Simulation summary

Crystal & Symmetry & Case & Theory & Remark & Result & observed \\
\hline
ScAl2Ge & I4/mmm & - & r2SCAN meta-GGA & - & E_f -0.44 eV atom⁻¹ & - \\
Er2Zr3Sn4 & P63/mcm & (10-10) surface & r2SCAN meta-GGA & - & surface energy γ 1.31 J m⁻² & - \\
SrLaAuS3 & Cmcm & - & G0W0 from r²SCAN (with r²SCAN's spin-orbit coupling added) & - & theoretical spin-orbit-corrected G0W0 minimum direct gap 2.60 eV; theoretical minimum direct gap minus fundamental gap from G0W0 with spin-orbit coupling 0.00 eV & - \\
Ca5Al2Sb6 & Pbam & - & HSE06 hybrid DFT & - & volume 29.3 Å3/atom & - \\
Hf2Al4C5 & R-3m & point defect H(i) & r2SCAN meta-GGA & - & H binding energy (one added atom) 0.15 eV; relaxation volume of one H interstitial 1.3 Å3; change in the cell's net magnetic moment due to a single hydrogen interstitial 0.00 μ_B & - \\
Mg2HgCdS4 & P-4m2 & - & r2SCAN meta-GGA & - & electronic part of the relative permittivity at the r²SCAN level 5.03 & - \\
ThHOCl & P-3m1 & - & HSE06+D3 & - & E_f -2.47 eV atom⁻¹ & - \\
Zn2SnGeP4 & I-4 & - & r²SCAN+rVV10 & - & elongation ratio of the Wulff shape 1.058; particle flatness (Wulff model) 1; area fraction of the dominant facet family in the Wulff shape 24 %; surface energy weighted by Wulff facet area fractions 1.04 J m⁻²; energy of formation for a particle 5 nanometres in size -0.097 eV atom⁻¹; sphericity (Wulff construction) 0.97 & - \\
Nd3Cu4Ge4 & Immm & (114) slab & r2SCAN meta-GGA & - & work function φ 3.75 eV & - \\
SrZnOSe & P6_3mc & - & r2SCAN meta-GGA & - & E_f -2.01 eV atom⁻¹ & - \\
ScAsO3 & R3c & - & r2SCAN meta-GGA & - & magnetization M 0.00 μ_B/atom & - \\
Mn3Al5 & P4/mmm & (104) surface & r2SCAN meta-GGA & - & work function φ 4.45 eV & - \\
CuGe12Si16P3 & P1 & - & HSE06 with spin-orbit coupling where it matters, at 300 K & - & hole density-of-states effective mass (HSE06) 0.75 m0 & - \\
YCu4Si2 & Cmmm & (010) slab & r2SCAN meta-GGA & on (010) & r2SCAN H2(g) dissociative chemisorption barrier 0 eV & - \\
Sc6N5H & C2/m & - & r2SCAN meta-GGA & - & density 4.11 g/cc; decomposition energy ΔEd (compound minus competing phases) 3 meV per atom; crystal binding energy relative to isolated atoms 6.12 eV atom⁻¹; electronic DOS g(EF) 0.23 per eV per atom & - \\
B2 osmium monosilicide & - & - & r2SCAN meta-GGA & - & density 14.33 g/cc; decomposition energy ΔEd (compound minus competing phases) 30 meV per atom; crystal binding energy relative to isolated atoms 6.70 eV atom⁻¹; electronic DOS g(EF) 0.13 per eV per atom & density 13.98 g/cm³ (CsCl type) \\